Crystal, Case, Method, Remark, Spin polarisation near the Fermi level [%]
NiFe, "(110)-oriented film, about 9 Å thick ({100} on the underlying cubic axes), with Mn for the outermost Fe", DFT-PBE, doubtful, -56.37